* orthorhombic Cu1 Li2 S4 Ta1 (space group Pmn21, no. 31): r2SCAN E(VB) − E(VB−1) 0.00 eV